Computed values

According to MACE-MPA-0 (machine-learned potential), Ba1 Bi2 O6 [#162] has a C$_{44}$ of 21.18 GPa, a ν (Hill average) of 0.323, an isotropic aggregate V$_{P}$ of 3.818 km s⁻¹, a shear sound speed (polycrystalline) of 1.952 km s⁻¹ and a θ$_{D}$ from the mean sound velocity of 245.9 K.
According to PBEsol, Cl6 Cs1 Ir1 Ni1 [#149] has a C$_{44}$ of 6.84 GPa, a largest atomic spin magnetic moment of 1.402 Bohr magnetons, a ν (Hill average) of 0.309, an isotropic aggregate V$_{P}$ of 3.069 km s⁻¹, a shear sound speed (polycrystalline) of 1.614 km s⁻¹ and a θ$_{D}$ from the mean sound velocity of 177.0 K.
At the MACE-MPA-0 (machine-learned potential) level, NbRu2Al [P4/mmm] shows a C$_{44}$ of 107.3 GPa, a ν (Hill average) of 0.304, an isotropic aggregate V$_{P}$ of 6.846 km s⁻¹, a shear sound speed (polycrystalline) of 3.631 km s⁻¹ and a θ$_{D}$ from the mean sound velocity of 490.4 K.
At the MACE-MPA-0 (machine-learned potential) level, Au3 Cu1 Zr2 [#99] shows a C$_{44}$ of 41.84 GPa and a ν (Hill average) of 0.421.
At the SevenNet-l3i5 (machine-learned potential) level, CrV3 [P4/nmm] shows a C$_{44}$ of 45.25 GPa, a ν (Hill average) of 0.383, an isotropic aggregate V$_{P}$ of 6.376 km s⁻¹, a shear sound speed (polycrystalline) of 2.777 km s⁻¹ and a θ$_{D}$ from the mean sound velocity of 398.4 K.
At the PET-OMat-S (machine-learned potential) level, C2 N3 Ti4 V1 [#160] shows a C$_{44}$ of 181.3 GPa, a ν (Hill average) of 0.230, an isotropic aggregate V$_{P}$ of 9.571 km s⁻¹, a shear sound speed (polycrystalline) of 5.666 km s⁻¹ and a θ$_{D}$ from the mean sound velocity of 877.0 K.
At the MACE-MPA-0 (machine-learned potential) level, C2 Cr1 N2 Ti3 [#156] (on the lattice of CrMo3C2N2) shows a C$_{44}$ of 81.98 GPa, a ν (Hill average) of 0.315, an isotropic aggregate V$_{P}$ of 9.126 km s⁻¹, a shear sound speed (polycrystalline) of 4.739 km s⁻¹ and a θ$_{D}$ from the mean sound velocity of 739.9 K.
At the SevenNet-l3i5+D3(BJ) (machine-learned potential) level, In1 Se1 Sn1 [#166] shows a C$_{44}$ of 8.08 GPa and a ν (Hill average) of 0.348.
At the PET-OMAD-S (machine-learned potential) level, Al5P4As [R-3m] shows a C$_{44}$ of 64.24 GPa, a ν (Hill average) of 0.299, an isotropic aggregate V$_{P}$ of 6.930 km s⁻¹, a shear sound speed (polycrystalline) of 3.710 km s⁻¹ and a θ$_{D}$ from the mean sound velocity of 486.5 K.
According to rev-vdW-DF2, tin monophosphide [#164] has a C$_{44}$ of 26.32 GPa and a ν (Hill average) of 0.240.
At the MACE-MPA-0 (machine-learned potential) level, Ge1 W1 [#129] shows a C$_{44}$ of 118.9 GPa, a ν (Hill average) of 0.269, an isotropic aggregate V$_{P}$ of 5.139 km s⁻¹, a shear sound speed (polycrystalline) of 2.890 km s⁻¹ and a θ$_{D}$ from the mean sound velocity of 385.5 K.
According to PBEsol, In1 Mn4 Ti1 [#216] has a C$_{44}$ of 40.90 GPa, a largest atomic spin magnetic moment of 0.468 Bohr magnetons, a ν (Hill average) of 0.389, an isotropic aggregate V$_{P}$ of 5.701 km s⁻¹, a shear sound speed (polycrystalline) of 2.429 km s⁻¹ and a θ$_{D}$ from the mean sound velocity of 350.4 K.